sodium silver gallium sulfide (NaAgGa₂S₄) (I4̄2m, No. 121); mBJ; mean electron effective mass: 0.33 m_e
BiSb₃SeTe₅, two-dimensional (2D) nanosheet; rSCAN; mean electron effective mass: 0.11 m_e
thallium indium chloride (TlInCl₆) (C2, No. 5); r²SCAN+D3(BJ); mean electron effective mass: 0.84 m_e
Zr₃GeO₈ (I4̄2m, No. 121), at 3 GPa; GLLB-SC (remark: doubtful); mean electron effective mass: 1.37 m_e